Crystal; Symmetry; Functional; Remark; Energy of mixing from Ca3Ag3PSb2 and Ca3Au3PSb2 in the P-62m structure [meV/atom]
AuAg2Ca3PSb2; #38; r²SCAN+rVV10; doubtful: it includes the strain energy of another functional's geometry; -1.859
Ca3AgAu2PSb2; Amm2; HSE; doubtful: it includes the strain energy of another functional's geometry; -2.656